DFT results

Measurements on MgO (Fm-3m) find an ionisation energy of 6.7 eV (MIES). Calculations on a (11-20) slab of MgO (space group P6_3mc, No. 186) (6.5 Å film) with vdW-DF yield an ionization potential of 5.50 eV.
Calculations on a (010) slab of CdCu2GeSTe3 (space group Cm, No. 8) (12.7 Å film) with BEEF-vdW yield an ionization potential of 5.20 eV.